DFT results

- amorphous mixed oxide of indium, gallium and zinc in the atomic proportions 1:1:4, O atom (bonded to 2 Ga and 2 Zn; 2.72 Å from the defect) at an O vacancy holding one H (charge +1; as H on metal; the missing O was bonded to 2 Ga and 1 Zn; nearest metals Zn at 1.9 Å, Ga at 1.9 Å, Ga at 1.9 Å, Ga at 3.2 Å and Ga at 3.4 Å): HSE06 on r²SCAN geometries (remark: such values missed their lab check; a learned potential made the glass) ¹⁷O NMR quadrupolar coupling parameter C_Q 4.11 MHz
- amorphous mixed oxide of indium, gallium and zinc in the atomic proportions 3:1:1, Ga atom (bonded to 4 O; 3.80 Å from the defect) at interstitial H (charge +1; as a hydroxyl; nearest metals In at 2.6 Å, In at 2.6 Å, In at 2.8 Å, In at 2.9 Å and In at 3.1 Å): LAK on r²SCAN geometries (remark: such values missed their lab check; a learned potential made the glass; the sign means little, as η is near 1) NQCC C_Q for Ga-71 -13.1 MHz
- vacant Ga site with added H near the interface between amorphous HfO₂ and the amorphous InGa₃Zn₂O₈ beneath it, d_int = 3.0 Å (in a-InGa₃Zn₂O₈, from interface #1): HSE06 (remark: one site in one model; the glass itself may hold the carrier; the passivant doesn't stay bonded at the defect; includes a wider rearrangement of the stack; its depth differs with its charge; this method missed its lab check) E(+1/-2) − EV, with EV of amorphous InGa₃Zn₂O₈ 2.01 eV
- DEA reaction of an isolated Mo(PF₃) molecule yielding Mo⁻ and neutral PF₃: CCSD(T)//ωB97X-D3(BJ) (remark: not checked against measurements; a ground state's spin is unsure) thermodynamic energy threshold E_thr at 0 K -0.63 eV
- Cl loss from SiCl₂F* to give SiClF* and Cl* on Si-terminated C49-TiSi₂(021) (a axis shortest, b axis longest): rev-vdW-DF2 (remark: the barrier may be too low, as DFT didn't follow the whole path) r(Si···Cl) of the scissile bond in the transition structure 2.53 Å, rigid-slab imaginary frequency at the first-order saddle point, given as a positive number 83 cm^-1, Bader charge on the adsorbate in the transition state (net) -0.73 e, ZPE correction to the forward barrier -0.03 eV
- cubic Y2O3 (Ia-3), Zn on Y's site, on the 24d site with 6 O neighbours at a mean 2.28 Å: r²SCAN Bader charge on Zn for defect charge state q = +2 1.31 e, Bader charge on Zn for defect charge state q = -1 1.32 e, Bader charge on Zn for defect charge state q = -3 0.16 e
- polar orthorhombic (Pca21) Hf0.5Zr0.5O2 with Y on 12.5% of the cation sites and compensating vacancies on 3.12% of the O sites, (111) film at +2% biaxial strain, one quasi-random Hf14Zr14Y4O62 cell: r²SCAN (remark: not checked against measurements; the polar phase is strongly distorted) calculated bandgap energy (counting any defect levels) 4.20 eV
- Mn at the Ir/SiO₂ coincidence phase boundary, (111) plane of Ir against the O-terminated (0001) plane of α-quartz SiO₂, A = 0.83 nm² per solute, coincidence lattice of 13:4 surface meshes, azimuthal rotation 13.9°, SiO₂ strained by -0.4% and -0.4%: RPBE (remark: the same calculation in r2SCAN missed its lab check; an idealized interface, with no sites tried inside the SiO2; the partner has distorted; a lower, rearranged form isn't counted; the fracture surfaces are metastable; the bare oxygen-rich face may have a lower form) Rice-Wang ΔW_sep per solute, solute retained on the cleaved Ir surface (< 0 embrittling) 0.67 eV
- an N vacancy near the interface of pseudomorphic Al0.25Ga0.75N on GaN(0001), 4.2 Å into the GaN from interface 1, the Ga face, (0001), of GaN against Al0.25Ga0.75N, at a site bonded to 4 Ga: TASK (remark: one site in one model; the same calculation in HSE06 missed its lab check) energy of the +1/0 transition level relative to the valence-band edge of GaN 2.69 eV, energy of the 0/-1 transition level relative to the valence-band edge of GaN 2.72 eV
- the gas-phase dissociative ionization e⁻ + BMe2F → BMe2 + F⁺ + 2 e⁻: ωB97M-V//ωB97X-D3(BJ) (remark: not checked against measurements) thermodynamic energy threshold E_thr at 0 K 24.78 eV
- β-Si₃N₄ (P6₃/m), C_N-B_Si, global-minimum configuration found for each charge state: HSE06 (remark: the supercell may bias an open shell's anisotropy; not checked against measurements) (+1/0) charge transition level above the VBM at -1.5% hydrostatic volume change 1.059 eV, (+1/0) charge transition level above the VBM at +1.5% hydrostatic volume change 1.225 eV, thermodynamic transition level ε(+1/0) relative to the valence band maximum under -2% biaxial strain in the (001) plane 0.854 eV, thermodynamic transition level ε(+1/0) relative to the valence band maximum under +2% biaxial strain in the (001) plane 1.471 eV, (+1/0) charge transition level above the VBM at -1% strain under uniaxial stress along [100], most favorable defect orientation 1.125 eV, (+1/0) charge transition level above the VBM at +1% strain under uniaxial stress along [100], most favorable defect orientation 1.204 eV
- the gas-phase ion-pair formation e⁻ + TiF → Ti⁺ + F⁻ + e⁻: r²SCAN-D4//ωB97X-D3(BJ) (remark: not checked against measurements) thermodynamic energy threshold E_thr at 0 K 9.40 eV